* PdPtNi8 [P4/m]: AM05 (remark: doubtful: it includes the strain energy of another functional's geometry) formation enthalpy 0.01 eV/atom
* ZrSn2Se6 [C2/m, #12]: LDA (remark: doubtful: it includes the strain energy of another functional's geometry) formation enthalpy -0.62 eV/atom
* TiPS [P4/nmm, #129]: SG4 formation enthalpy -1.12 eV/atom
* TiTa2Mn3 [P4/mmm]: HSE06 (remark: doubtful: it includes the strain energy of another functional's geometry) formation enthalpy 0.41 eV/atom
* Co2WAl [P4/mmm, #123]: PBEsol formation enthalpy -0.30 eV/atom
* MgHg2ZnTe4 [P-4m2]: r²SCAN formation enthalpy -0.49 eV/atom
* Ba2CaSnSe4 [P2/m, #10]: PET-MAD-S 1.6 (machine-learned potential) formation enthalpy -1.85 eV/atom
* CdCo3O4 [P-4m2]: r²SCAN (remark: not the ground state) formation enthalpy -1.07 eV/atom
* Ca2GaSi3 [Pmm2, #25]: PET-OMAD-S (machine-learned potential) formation enthalpy -0.45 eV/atom
* Ba2AuN [R-3m]: PBEsol formation enthalpy -0.55 eV/atom
* CaMg2Se3 [Immm, #71]: MS-B86bl formation enthalpy -1.49 eV/atom
* Li3ClI2 [Imm2, #44]: r²SCAN formation enthalpy -1.68 eV/atom
* MgIr2Ga [Fm-3m, #225]: r²SCAN formation enthalpy -0.51 eV/atom
* Hf2VIn [P4/mmm]: RPA@r2SCAN formation enthalpy -0.09 eV/atom
* WTaRuNi [Pmmm]: optPBE-vdW formation enthalpy -0.11 eV/atom
* W4Mo [C2/m]: HSE06 (remark: doubtful: it includes the strain energy of another functional's geometry) formation enthalpy 0.01 eV/atom